HfZrO4 (Pc), La on Zr's site next to Sc on Hf's site, polar orthorhombic phase, Hf and Zr in alternate (001) planes, charge -1, spin 1/2, about C1 symmetry, nucleus: Zr with 7 O at 2.03 to 2.28 Å, 2.09 Å from the atom with the most spin | DFT-HSE06 (remark: this charge is never the stable one; the isotropic part lacks core polarization) | ⁹¹Zr dipolar hyperfine term T (A∥ = a_iso + 2T): -0.56 MHz